{"formula": "trimethylaluminium on clean TiC(100)", "case": "0.82 intact molecules per nm²", "xc": "vdW-DF2", "remark": "the same calculation in r2SCAN+rVV10 missed its lab check; counts from the monomer, though the vapour can be largely dimers", "adsorption energy (negative if bound) [eV]": -1.08}
{"formula": "SiH3OCH(CH2N(CH3)2)(CH3)* on Ni(111)", "xc": "RPBE//rev-vdW-DF2", "remark": "the same calculation in rev-vdW-DF2 missed its lab check", "adsorption energy E_ads (negative = bound) [eV]": 0.28, "ΔE_f (references: CH4(g), NH3(g), H2O(g), SiH4(g), H2(g)) [eV]": 5.54}
{"formula": "N2O/a-InGaZnO4 with 6.9 surface OH groups per nm²", "case": "0.86 intact molecules per nm²", "xc": "rev-vdW-DF2//r2SCAN+rVV10", "remark": "not checked against measurements; one small patch, and a learned potential made the glass; the surface is metastable, as it has a lower form", "adsorption energy (negative if bound) [eV]": -0.30}
{"formula": "MoOCl3 adsorbed on the Mo(321) surface", "xc": "r2SCAN+rVV10//rev-vdW-DF2", "remark": "the same calculation in rev-vdW-DF2 missed its lab check; some starts fell apart, so it may be short-lived", "adsorption energy E_ads (negative = bound) [eV]": -6.96, "energy of formation from Mo(s), HCl(g), H2O(g) and H2(g) [eV]": -7.43}
{"formula": "HNEt2 adsorbed on bare Ru(0001)", "case": "0.99 intact molecules per nm²", "xc": "r2SCAN+rVV10", "remark": "this method missed its lab check", "adsorption energy (negative if bound) [eV]": -1.65}
{"formula": "pyrrole adsorbed on hydroxylated α-Al2O3(0001), with 15.3 bridging OH per nm²", "case": "0.73 intact molecules per nm²", "xc": "RPBE-D3//r2SCAN+rVV10", "remark": "not checked against measurements", "adsorption energy (negative if bound) [eV]": -0.69}
{"formula": "adsorbed CH3F on Si-terminated TaSi2(10-12)", "xc": "RPBE//rev-vdW-DF2", "remark": "the same calculation in rev-vdW-DF2 missed its lab check", "adsorption energy E_ads (negative = bound) [eV]": 0.06, "formation energy E_f with respect to gaseous CH4, HF and H2 [eV]": 1.27}
{"formula": "α-quartz SiO2(0001) (9.7 geminal silanols per nm²) with adsorbed Cl2", "case": "0.70 intact molecules per nm²", "xc": "r2SCAN+rVV10", "remark": "this method missed its lab check", "adsorption energy (negative if bound) [eV]": -0.28}
{"formula": "CH3 on the Sc/Si-terminated ScSi(010) surface (c < a < b setting)", "xc": "rev-vdW-DF2", "remark": "this method missed its lab check; the program warned about an electronic state", "adsorption energy E_ads (negative = bound) [eV]": -2.32, "formation energy relative to CH4(g) and H2(g) [eV]": 0.14}
{"formula": "trimethylindium molecule adsorbed on the bare (10-10) surface of AlN", "case": "1.08 intact molecules per nm²", "xc": "rev-vdW-DF2//r2SCAN+rVV10", "remark": "not checked against measurements; partly dissociated, with a bond stretched by over 18%; at best metastable, as a reacted form is lower in r2SCAN+rVV10", "adsorption energy (negative if bound) [eV]": -2.19}
{"formula": "SiBr3I adspecies on the Si termination of tetragonal MoSi2(112)", "xc": "optB88-vdW//rev-vdW-DF2", "remark": "the same calculation in rev-vdW-DF2 missed its lab check; an adsorbate has partly split", "adsorption energy E_ads (negative = bound) [eV]": -1.16, "ΔE_f [HBr(g)/SiH4(g)/HI(g)/H2(g) reference] [eV]": -4.16}
{"formula": "AlClI2 adsorbed on NiAl(110) exposing both Al and Ni atoms", "xc": "rev-vdW-DF2", "remark": "this method missed its lab check; a pose with a barely broken bond is lower; some starts fell apart, so it may be short-lived", "adsorption energy E_ads (negative = bound) [eV]": -1.94, "energy of formation from Al(s), HCl(g), HI(g) and H2(g) [eV]": -4.74}
{"formula": "adsorbed O atom on the bare (100) surface of MgO", "case": "surface coverage 0.71 /nm²", "xc": "r2SCAN+rVV10", "remark": "not checked against measurements", "adsorption energy (negative if bound) [eV]": -2.17, "adsorption energy E_ads, with ½ E(O2) as the adsorbate reference [eV]": 0.66}
{"formula": "atomic F adsorbed on fluorinated β-Ga2O3(010), with 2.9 terminal F and 8.7 bridging F per nm²", "case": "surface coverage 0.73 /nm²", "xc": "HSE06-D3//r2SCAN+rVV10", "remark": "not checked against measurements; the surface is metastable, as it has a lower form; a bond of the surface opens", "adsorption energy (negative if bound) [eV]": -1.27, "adsorption energy E_ads, with ½ E(F2) as the adsorbate reference [eV]": -0.50}
{"formula": "SiCl4 adsorbed on β-Si3N4(0001) with 6.0 Si-H and 6.0 NH per nm²", "case": "coverage 0.67 per nm², intact", "xc": "RPA+rSE@PBEsol//r2SCAN+rVV10", "remark": "not checked against measurements", "adsorption energy (negative if bound) [eV]": -0.37}
{"formula": "MeSH adsorbed on diamond(100)-(2×1), with one H on each dimer atom", "case": "0.99 intact molecules per nm²", "xc": "ωB97M-V//r2SCAN+rVV10", "remark": "not checked against measurements", "adsorption energy (negative if bound) [eV]": -0.29}
{"formula": "adsorbed GeCl4 on bare Ir(111)", "case": "0.98 intact molecules per nm²", "xc": "r2SCAN+rVV10", "remark": "this method missed its lab check; partly dissociated, with a bond stretched by over 18%; at best metastable, as a reacted form is lower in r2SCAN+rVV10", "adsorption energy (negative if bound) [eV]": -2.35}
{"formula": "C2H5SH adsorbed on the clean GaAs(110) surface", "case": "0.74 intact molecules per nm²", "xc": "r2SCAN+rVV10", "remark": "this method missed its lab check", "adsorption energy (negative if bound) [eV]": -1.05}
{"formula": "Si2H6-adsorbed hydroxylated m-HfO2 (-111) surface, 2.3 bridging and 2.3 terminal OH groups/nm²", "case": "0.76 intact molecules per nm²", "xc": "r2SCAN+rVV10", "remark": "not checked against measurements", "adsorption energy (negative if bound) [eV]": -0.75}
{"formula": "SiMe2(NMe2)2 adsorbed on bare Cu2O(111)", "case": "0.81 intact molecules per nm²", "xc": "RPBE-D3//r2SCAN+rVV10", "remark": "not checked against measurements; the surface is metastable, as it has a lower form", "adsorption energy (negative if bound) [eV]": -2.07}
{"formula": "AlCl3 adsorbed on Cu(100), with half a layer of Cl in fourfold hollows (c(2×2))", "case": "coverage 0.99 per nm², intact", "xc": "rev-vdW-DF2", "remark": "not checked against measurements; counts from the monomer, though the vapour can be largely dimers", "adsorption energy (negative if bound) [eV]": -0.61}
{"formula": "CoCp2 adsorbed on Ge(100)-(2×1), with one H on each dimer atom", "case": "0.78 intact molecules per nm²", "xc": "r2SCAN+rVV10", "remark": "not checked against measurements; the gap nearly closes, so it's sensitive to the cell and method", "adsorption energy (negative if bound) [eV]": -0.52}
{"formula": "adsorbed Br atom on the bare (110) surface of RuAl", "case": "surface coverage 1.00 /nm²", "xc": "r2SCAN+rVV10", "remark": "this method missed its lab check", "adsorption energy (negative if bound) [eV]": -3.54, "adsorption energy E_ads, with ½ E(Br2) as the adsorbate reference [eV]": -2.37}
{"formula": "AlMe2(OiPr) adsorbed on bare rutile TiO2(110)", "case": "coverage 0.87 per nm², intact", "xc": "HSE06-D3//r2SCAN+rVV10", "remark": "not checked against measurements; depends on the slab's thickness; counts from the monomer, though the vapour can be largely dimers; at best metastable, as a reacted form is lower in r2SCAN+rVV10", "adsorption energy (negative if bound) [eV]": -2.93}